{"formula": "Sr₂IrNbO₆", "sg": "Fm3̄m, no. 225", "xc": "r2SCAN meta-GGA", "mean Bader charge on strontium atoms [e]": 1.65, "mean Bader charge on iridium atoms [e]": 1.57, "mean Bader charge on niobium atoms [e]": 2.76, "mean Bader charge on oxygen atoms [e]": -1.27}
{"formula": "CuCo₂Fe₃(PO₄)₆", "sg": "P1, no. 1", "xc": "r2SCAN+U", "theoretical energy gap E_g in the insulating spin channel [eV]": 2.86}
{"formula": "Mg3PtGa3Si2", "sg": "P-62m", "xc": "r2SCAN meta-GGA", "L*": 81, "CIE a*": 5, "yellowness (b*)": 0.00, "chroma in the CIE L*a*b* colour space": 5}
{"formula": "Cu₃Mn₅Cl₁₆", "sg": "Cm, no. 8", "xc": "r2SCAN+U", "E above hull [meV/atom]": 44, "crystal density [g/cm³]": 3.22}